Simulation summary

Q: What does HSE give for Mg on Ga's site next to a vacancy of As in zinc-blende GaAs [F-43m] (charge +1, spin 1/2, about C3v symmetry, nucleus: As with 4 Ga at 2.44 to 2.47 Å, 6.01 Å from the atom with the most spin, mean of 3 alike) (remark: this charge is never the stable one; not fully relaxed; rough, as it's sensitive to the k-mesh)?
A: The eQV_zz/h at the ⁷⁵As nucleus is 14.4 MHz and the EFG asymmetry parameter η is 0.06.